Calculated properties

PrV2O6(IO3) (Pbcm), at 600 K by DFT-r2SCAN -> 50% thermal conductivity accumulation frequency at 100 nm grain size 78 1/cm, 90% thermal conductivity accumulation frequency at 100 nm grain size 611 1/cm
tetragonal RhTaO<sub>4</sub> (I4<sub>1</sub>md, tetragonal) by DFT-r2SCAN -> maximum phonon wavenumber 839 1/cm, average phonon frequency ⟨ω⟩ 391 1/cm, θ<sub>D</sub> (from mean phonon frequency) 751 K, widest phononic band gap 57 1/cm, ZPVE 72.8 meV/atom, gravimetric heat capacity at constant volume (298 K) 0.315 kJ/(kg K)